Computed values

| crystal | functional | d(C_ads–Si_surf), shortest [Å] | d(C_ads–Rh_surf), shortest [Å] | longest C-C bond length in the adsorbate [Å] |
|---|---|---|---|---|
| CCCCC on Si-terminated MnP-type RhSi(011), axes b < a < c | rev-vdW-DF2 | 1.83 | 2.28 | 1.39 |